Computed values

SnCuO2 (P4mm, No. 99), 2D form, 4 ML
functional: rVV10
mean distance to the nearest neighbour: 2.042 Å
height between the outermost atoms: 14.74 Å
mean spacing of the layers: 4.389 Å

HfTiS4 (P2/m), sheet, 2 layers
functional: r2SCAN+D3(BJ)
mean distance to the nearest neighbour: 2.452 Å
height between the outermost atoms: 8.684 Å
mean spacing of the layers: 5.807 Å

Ti4CoAlN2(11-20) slab (P-6m2, No. 187), 5.9 Å thin film
functional: PBEsol
mean distance to the nearest neighbour: 2.110 Å
distance between the film's outermost nuclei: 4.361 Å
shortest distance between two atoms: 1.909 Å

LaY3P4(100) slab (I4/mmm, No. 139), 11.6 Å thin film
functional: PBE
mean distance to the nearest neighbour: 2.816 Å
distance between the film's outermost nuclei: 8.892 Å
shortest distance between two atoms: 2.747 Å

β-tin-type InSb(100) slab, 14.5 Å thin film
functional: PBEsol
mean distance to the nearest neighbour: 2.979 Å
distance between the film's outermost nuclei: 12.03 Å
shortest distance between two atoms: 2.943 Å

rock-salt SnSb(001) slab, 9.1 Å thin film
functional: PBEsol
mean distance to the nearest neighbour: 2.981 Å
distance between the film's outermost nuclei: 6.029 Å
shortest distance between two atoms: 2.947 Å

Sn2GeTeSe5, sheet
functional: r2SCAN
mean distance to the nearest neighbour: 2.664 Å
height between the outermost atoms: 3.443 Å
lattice constant a: 3.790 Å
lattice constant b: 19.82 Å
mean distance from Se to its 3 nearest neighbours: 2.677 Å
mean distance from Te to its 3 nearest neighbours: 2.875 Å

Ta4VC5(010) slab (Immm, No. 71), 8.8 Å thin film
functional: PBEsol
mean distance to the nearest neighbour: 2.098 Å
distance between the film's outermost nuclei: 6.748 Å
shortest distance between two atoms: 1.963 Å

HfZr2N3(010) slab (Immm, No. 71), 6.8 Å thin film
functional: PBEsol
mean distance to the nearest neighbour: 2.199 Å
distance between the film's outermost nuclei: 4.722 Å
shortest distance between two atoms: 2.120 Å

WMoS2Se2 (Cm), sheet, 2 layers
functional: PBE+D3(BJ)
mean distance to the nearest neighbour: 2.446 Å
height between the outermost atoms: 9.651 Å
mean spacing of the layers: 6.258 Å

In3PAsSb(010) slab (Imm2, No. 44), 8.7 Å thin film
functional: PBEsol
mean distance to the nearest neighbour: 2.616 Å
distance between the film's outermost nuclei: 7.268 Å
shortest distance between two atoms: 2.513 Å

WC-type NbN(11-20) slab, 4.4 Å thin film
functional: PBE
mean distance to the nearest neighbour: 2.113 Å
distance between the film's outermost nuclei: 2.775 Å
shortest distance between two atoms: 2.068 Å